crystal & case & theory & remark & result \\
\hline
hydroxylated (101) face of α-cristobalite SiO$_2$ with 4.9 OH nm⁻² present as single silanols & band of the O-H stretch of weakly hydrogen-bonded OH bonded to Si (the lower in wavenumber of 2 such; one mode per cell) at the reacting site before the step O-H* + RuCp2 → O-Ru(C5H5)* + CpH, supercell cross-section 1.6 nm² & rev-vdW-DF2 & not checked against measurements & infrared intensity (per cell, field normal to the surface) 17 km/mol \\
β-Si$_3$N$_4$(0001) functionalized with NH$_2$ at 6.0/nm² and NH at 6.0/nm² & band of the scissor of NH2 bonded to Si (6 modes per cell) at the reacting site before the step N-MoF5* + NH3 → N-MoF4(NH2)* + HF (earlier: MoF6 binds at N-H and loses F as HF; one surface proton had also moved), supercell cross-section 1.5 nm² & DFT (PBEsol) & not checked against measurements; rough, from few k-points & infrared intensity (per cell, summed over both in-plane directions) 44 km/mol \\
Ir(111) with no preadsorbed species & band of the antisymmetric C-H stretch of CH3 bonded to Al and Ir (the lower in wavenumber of 2 such; one mode per cell) at the reacting site before the step Cl* + AlMe2* → AlMe2Cl (earlier: AlMe2Cl monomer dissociates at its bond to Cl), supercell cross-section 1.0 nm² & r²SCAN+rVV10 & not checked against measurements & infrared intensity (per cell, field normal to the surface) 0.0 km/mol \\
OH-terminated amorphous InGaZnO$_4$ (6.9 OH nm⁻²) & band of the antisymmetric Zn-O stretch of O bonded to Al and two Zn (one mode per cell) at the reacting site after the step O-AlCl2* + H2O → O-AlCl(OH)* + HCl (earlier: AlCl3 monomer binds at O-H and loses Cl as HCl), supercell cross-section 1.2 nm² & rev-vdW-DF2 & not checked against measurements; one small patch, and a learned potential made the glass; the product may have lower forms & infrared intensity (per cell, field normal to the surface) 1.1 km/mol \\